{"compound": "ε-Ti2N", "space_group": "P42/mnm", "system": "(101) surface, 7.7 Å film", "method": "HSE06", "remark": "doubtful: it includes the strain energy of another functional's geometry", "surface energy [J/m2]": 2.78}
{"compound": "ScSiSe3", "space_group": "R-3", "method": "MACE-MPA-0+D3(BJ) (machine-learned potential)", "elastic constant C44 [GPa]": 15.80, "Poisson's ratio (Hill average)": 0.220}
{"compound": "Nb₃VRu₄", "space_group": "P4/mmm", "system": "neutral vacancy on the Nb sublattice (14-fold site), 32-atom cell, chemical potentials of the pure elements", "method": "LDA", "remark": "doubtful: it includes the strain energy of another functional's geometry", "defect formation energy [eV]": 2.70}
{"compound": "RuIr₈(110)", "space_group": "I4/mmm", "system": "11.5 Å thick", "method": "r²SCAN", "mean distance to the nearest neighbour [Å]": 2.650, "distance between the film's outermost nuclei [Å]": 9.406, "shortest distance between two atoms [Å]": 2.621}
{"compound": "Ba2SrCa", "space_group": "F-43m", "method": "r2SCAN+SOC", "density of states within about 0.4 eV of the Fermi level [states/eV per atom]": 1.389}
{"compound": "Ti2Ru3Ni2Al3", "space_group": "P4mm", "system": "Pd substituting for Ni (next to 4 Al, 4 Ni, 2 Ru and 4 Ti), 1 in 8", "method": "r²SCAN", "substitution energy [eV]": -0.35}
{"compound": "TaNb₃Ru₁₂", "space_group": "Im3̄m", "method": "WC", "remark": "doubtful: it includes the strain energy of another functional's geometry", "energy of mixing from NbRu3 and TaRu3 in the Pm-3m structure [meV/atom]": -0.382}
{"compound": "Ti₂NbMn₃", "space_group": "P4/mmm", "system": "neutral vacancy on the Nb sublattice, 24-site supercell", "method": "r2SCAN+rVV10", "remark": "doubtful", "density of states within about 0.4 eV of the Fermi level [states/eV per atom]": 0.866, "spin polarisation near the Fermi level [%]": -51.52, "net spin moment of the cell [μB]": 13.73, "largest spin moment on one atom [μB]": 2.605}
{"compound": "KBiSSe(112̄0)", "space_group": "R3m", "system": "8.3 Å thick", "method": "PBEsol", "electron affinity [eV]": 2.63}
{"compound": "SrMg2Cu2Sn2", "space_group": "R-3m", "system": "In substituting for Mg, 1 in 8", "method": "SG4", "density of states within about 0.4 eV of the Fermi level [states/eV per atom]": 0.268}
{"compound": "Sc₄Rh₂PdZn", "space_group": "R3̄m", "system": "Ti substituting for Sc (next to 1 Pd, 4 Rh and 3 Zn), substituted fraction x = 1/16", "method": "r2SCAN+SOC", "density of states within about 0.4 eV of the Fermi level [states/eV per atom]": 0.586}
{"compound": "indium tantalate (InTaO₄)", "space_group": "Cmmm", "system": "neutral vacancy on the Ta sublattice, 24-site supercell", "method": "LC-ωPBE", "net spin moment of the cell [μB]": 5, "largest spin moment on one atom [μB]": 0.887}
{"compound": "Co₃Pt₂Al(110)", "space_group": "P4/mmm", "system": "7.6 Å thick", "method": "r2SCAN+rVV10", "remark": "doubtful: it includes the strain energy of another functional's geometry", "surface energy [J/m2]": 2.30}
{"compound": "Pu4Bi3Sb", "space_group": "Pm-3m", "method": "BEEF-vdW", "energy of formation [eV/atom]": -0.55}
{"compound": "Hf2Ta4Si3Ge", "space_group": "Amm2", "method": "PBEsol", "volume [Å³/atom]": 16.2}
{"compound": "niobium(V) oxide (Nb₂O₅)", "space_group": "C2/m", "system": "Co substituting for Nb, 12.5% Co-doped", "method": "PBEsol", "lattice constant a [Å]": 8.649, "lattice constant b [Å]": 6.547, "lattice constant c [Å]": 5.998, "mean distance from the doped site to its 5 nearest neighbours [Å]": 1.803, "change in volume per atom [%]": 0.653}
{"compound": "TiIrP(101̄0)", "space_group": "P6̄2m", "system": "10.7 Å thick", "method": "r²SCAN", "mean distance to the nearest neighbour [Å]": 2.398, "distance between the film's outermost nuclei [Å]": 9.487, "shortest distance between two atoms [Å]": 2.304}
{"compound": "NbPdCu4", "space_group": "F-43m", "system": "neutral Cu-on-Nb antisite, 24-atom cell", "method": "r²SCAN", "density of states within about 0.4 eV of the Fermi level [states/eV per atom]": 0.471}
{"compound": "Ta₁₂GeSe₂₃", "space_group": "P31m", "method": "SG4", "density of states within about 0.4 eV of the Fermi level [states/eV per atom]": 0.651}
{"compound": "RuAl₂", "space_group": "I4/mmm", "system": "Pb substituting for Ru, substituted fraction x = 1/16", "method": "r2SCAN+rVV10", "substitution energy [eV]": 5.87}
{"compound": "Zn₂SeTe(010)", "space_group": "Cm", "system": "8.3 Å thick", "method": "PBEsol", "ionization energy [eV]": 5.42}
{"compound": "Co3PdNi", "space_group": "Cmcm", "system": "(010) surface, 11.2 Å film", "method": "PBEsol", "net moment [μB/atom]": 1.23}
{"compound": "PbSnSeTe", "space_group": "R3̄m", "system": "Br substituting for Te (next to 6 Sn), substituted fraction x = 1/8", "method": "r²SCAN", "substitution energy [eV]": -0.03}
{"compound": "IrIn₂(101)", "space_group": "I4/mcm", "system": "8.5 Å thick", "method": "HSE06", "density of states within about 0.2 eV of the Fermi level [states/eV per atom]": 0.494}